* GaInSTe (space group P3̄m1): LDA stiffness matrix element C44 12.28 GPa, Poisson's ratio ν_H in the Hill approximation 0.275
* AlGa₃P₂Sb₂ (space group R3m): LDA stiffness matrix element C44 35.07 GPa, Poisson's ratio ν_H in the Hill approximation 0.263, empirical-model Hv 5.719 GPa, polycrystalline longitudinal sound velocity 4.988 km s⁻¹, aggregate shear-wave velocity V_S 2.830 km s⁻¹, elastic Debye temperature θ_D 325.8 K
* CdSiBr6 (space group R-3): PET-MAD-S 1.6+D3(BJ) (machine-learned potential) stiffness matrix element C44 15.27 GPa, Poisson's ratio ν_H in the Hill approximation 0.291, polycrystalline longitudinal sound velocity 3.323 km s⁻¹, aggregate shear-wave velocity V_S 1.804 km s⁻¹, elastic Debye temperature θ_D 201.4 K
* Pb₂Ge₂S₃Se (space group R3̄m): PBEsol stiffness matrix element C44 59.74 GPa, Poisson's ratio ν_H in the Hill approximation 0.242, polycrystalline longitudinal sound velocity 4.168 km s⁻¹, aggregate shear-wave velocity V_S 2.431 km s⁻¹, elastic Debye temperature θ_D 282.8 K
* AuIn₄Sb₅ (space group R3m): PET-OMat-S (machine-learned potential) stiffness matrix element C44 6.42 GPa, Poisson's ratio ν_H in the Hill approximation 0.387, polycrystalline longitudinal sound velocity 2.983 km s⁻¹, aggregate shear-wave velocity V_S 1.282 km s⁻¹, elastic Debye temperature θ_D 131.8 K
* Al₂ScB₆ (space group P6/mmm): PET-OMat-S (machine-learned potential) stiffness matrix element C44 70.11 GPa, Poisson's ratio ν_H in the Hill approximation 0.221, polycrystalline longitudinal sound velocity 10.83 km s⁻¹, aggregate shear-wave velocity V_S 6.481 km s⁻¹, elastic Debye temperature θ_D 1029 K
* CsCl-type GaCo, at 6 GPa: PBEsol stiffness matrix element C44 138.0 GPa, Poisson's ratio ν_H in the Hill approximation 0.337, polycrystalline longitudinal sound velocity 5.971 km s⁻¹, aggregate shear-wave velocity V_S 2.960 km s⁻¹, elastic Debye temperature θ_D 442.9 K
* half-Heusler NiZrGe: SG4 stiffness matrix element C44 85.73 GPa, Poisson's ratio ν_H in the Hill approximation 0.261, polycrystalline longitudinal sound velocity 5.985 km s⁻¹, aggregate shear-wave velocity V_S 3.404 km s⁻¹, elastic Debye temperature θ_D 443.1 K
* PtBa₃O₄ (space group I4/mmm): PET-MAD-S 1.6 (machine-learned potential) stiffness matrix element C44 6.61 GPa, Poisson's ratio ν_H in the Hill approximation 0.355
* Ba3SeO6 (space group R-3): PET-OMat-S+D3(BJ) (machine-learned potential) stiffness matrix element C44 37.45 GPa, Poisson's ratio ν_H in the Hill approximation 0.377, polycrystalline longitudinal sound velocity 4.731 km s⁻¹, aggregate shear-wave velocity V_S 2.102 km s⁻¹, elastic Debye temperature θ_D 279.2 K
* Hg₇S₂Se₂Te₃ (space group R3m): PET-OMat-S (machine-learned potential) stiffness matrix element C44 11.99 GPa, Poisson's ratio ν_H in the Hill approximation 0.337, polycrystalline longitudinal sound velocity 2.760 km s⁻¹, aggregate shear-wave velocity V_S 1.370 km s⁻¹, elastic Debye temperature θ_D 143.8 K
* AlMg₃Ca₂ (space group R3̄m): PET-OMAD-S (machine-learned potential) stiffness matrix element C44 19.88 GPa, Poisson's ratio ν_H in the Hill approximation 0.244, polycrystalline longitudinal sound velocity 5.488 km s⁻¹, aggregate shear-wave velocity V_S 3.192 km s⁻¹, elastic Debye temperature θ_D 357.5 K
* CuLaSeTe (space group R3̄m): SevenNet-l3i5 (machine-learned potential) stiffness matrix element C44 3.41 GPa, Poisson's ratio ν_H in the Hill approximation 0.450, polycrystalline longitudinal sound velocity 3.037 km s⁻¹, aggregate shear-wave velocity V_S 0.919 km s⁻¹, elastic Debye temperature θ_D 103.2 K
* RhLaSiN (space group P4/nmm): PET-OMat-S (machine-learned potential) stiffness matrix element C44 76.59 GPa, Poisson's ratio ν_H in the Hill approximation 0.289, polycrystalline longitudinal sound velocity 5.752 km s⁻¹, aggregate shear-wave velocity V_S 3.132 km s⁻¹, elastic Debye temperature θ_D 407.8 K
* Al3P2As (space group I-4m2): PET-OMat-S (machine-learned potential) stiffness matrix element C44 56.79 GPa, Poisson's ratio ν_H in the Hill approximation 0.259, empirical-model Hv 6.686 GPa, polycrystalline longitudinal sound velocity 7.005 km s⁻¹, aggregate shear-wave velocity V_S 3.994 km s⁻¹, elastic Debye temperature θ_D 473.7 K
* HfBaAs₂ (space group R3̄m): PET-OMat-S (machine-learned potential) stiffness matrix element C44 51.80 GPa, Poisson's ratio ν_H in the Hill approximation 0.258, polycrystalline longitudinal sound velocity 4.003 km s⁻¹, aggregate shear-wave velocity V_S 2.288 km s⁻¹, elastic Debye temperature θ_D 252.4 K